| crystal | case | functional | remark | result |
|---|---|---|---|---|
| Si(111) with one chemisorbed chlorine atom on every atop site | one impact of a neutral 50 eV Ar atom, incident along the surface normal, aim point 0.1 Å from the topmost Si, trajectory 0.10 Å from Cl (2.1 Å above the top) and 0.10 Å from a top Si, T = 0 K, depth measured down from the topmost host atom (negative above) | r2SCAN molecular dynamics | one trajectory, not a mean | potential energy change ΔV at 219.9 fs along the trajectory 12.51 eV; potential energy change ΔV at 303.9 fs along the trajectory 11.65 eV |
| hydroxylated monoclinic HfO2(001), with 7.6 bridging OH per nm² | recoil ejection of Hf from the surface, kick along the outward normal to the Hf atom, which has 6 Hf-O bonds to the surface and lies 1.70 Å below the highest atom, 1.06 nm² cell at 0 K, one trajectory after a recoil of 12.63 eV | r2SCAN molecular dynamics | may be off, as the trajectory didn't conserve energy well | potential energy change ΔV at 14.8 fs along the trajectory 1.90 eV; potential energy change ΔV at 31.3 fs along the trajectory 3.97 eV; potential energy change ΔV at 50.8 fs along the trajectory 5.81 eV; potential energy change ΔV at 73.3 fs along the trajectory 7.24 eV; potential energy change ΔV at 103.3 fs along the trajectory 8.68 eV; potential energy change ΔV at 145.3 fs along the trajectory 8.91 eV |